{"compound": "Mo2W4VTa", "space_group": "#115", "method": "HSE06", "density of electronic states g(E) within roughly 0.4 eV on either side of the Fermi level [states/eV per atom]": 0.364}
{"compound": "Ta3B2As", "space_group": "#194", "method": "TM", "density of electronic states g(E) within roughly 0.4 eV on either side of the Fermi level [states/eV per atom]": 0.214}
{"compound": "Co2FeScSb2", "space_group": "#31", "method": "LDA", "density of electronic states g(E) within roughly 0.4 eV on either side of the Fermi level [states/eV per atom]": 0.550, "spin polarization near the Fermi level [%]": 30.52, "maximum atom-resolved spin moment [Bohr magnetons]": 2.534}
{"compound": "Pb2FeLiO6", "space_group": "#146", "method": "r²SCAN", "density of electronic states g(E) within roughly 0.4 eV on either side of the Fermi level [states/eV per atom]": 0.246, "spin polarization near the Fermi level [%]": -62.32, "maximum atom-resolved spin moment [Bohr magnetons]": 1.372}
{"compound": "Sr2Al3Sn", "space_group": "R-3m", "system": "Tl substituting for Al, 1 in 12", "method": "SCAN", "density of electronic states g(E) within roughly 0.4 eV on either side of the Fermi level [states/eV per atom]": 0.398}
{"compound": "Y5Si3", "space_group": "#193", "system": "Ti(Si) center, on 1 of 12 sublattice sites", "method": "PBEsol", "density of electronic states g(E) within roughly 0.4 eV on either side of the Fermi level [states/eV per atom]": 0.808, "spin polarization near the Fermi level [%]": -1.09, "net spin magnetisation per cell [Bohr magnetons]": 3.055, "maximum atom-resolved spin moment [Bohr magnetons]": 1.370}
{"compound": "CuNiLa2Si4", "space_group": "#38", "system": "neutral Si(Ni) center, 32 atoms per supercell", "method": "PBEsol", "density of electronic states g(E) within roughly 0.4 eV on either side of the Fermi level [states/eV per atom]": 0.309}
{"compound": "CaPdAu", "space_group": "C2/m", "system": "Cu substituting for Au, 1 in 12", "method": "HSE12s", "density of electronic states g(E) within roughly 0.4 eV on either side of the Fermi level [states/eV per atom]": 0.288}